CF<sub>3</sub>CH<sub>2</sub>OH on hydroxylated α-cristobalite SiO<sub>2</sub>(101) with 4.9 Q3 silanols per nm², coverage 0.61 per nm², intact
functional: r2SCAN+rVV10
deformation energy of the surface: 0.24 eV
deformation energy of the adsorbate: 0.03 eV
interaction energy of the deformed adsorbate and surface: -1.02 eV
nonlocal dispersion term of the adsorption energy: -0.15 eV